Calculated properties

Q: What does rev-vdW-DF2 give for the band of the O-H stretch of weakly hydrogen-bonded OH bonded to Si (the higher in wavenumber of 2 such; 4 modes per cell) on α-cristobalite SiO2(101) with 4.9 single silanols per nm² (1.6 nm² cell) (remark: such values missed their lab check in r2SCAN+rVV10)?
A: The harmonic freq. (intensity-weighted avg.) is 3626 cm-1.